First-principles data

Task: estimate the r²SCAN result for Sr<sub>3</sub>IrIn<sub>3</sub> [C2/m].
Answer: resistivity times mean free path along worst axis 63.7 ×10⁻¹⁶ Ω m²

Q: What does r²SCAN give for Sr<sub>2</sub>Ir<sub>4</sub>ZnGa<sub>3</sub> [P-4m2]?
A: The resistivity times mean free path along worst axis is 44.7 ×10⁻¹⁶ Ω m².

Task: estimate the r²SCAN result for ScTaIr6 [P4/mmm].
Answer: resistivity times mean free path along worst axis 9.00 ×10⁻¹⁶ Ω m²

Q: What does r²SCAN give for Zr<sub>5</sub>Pb<sub>3</sub>O [P6<sub>3</sub>/mcm]?
A: The resistivity times mean free path along worst axis is 36.7 ×10⁻¹⁶ Ω m².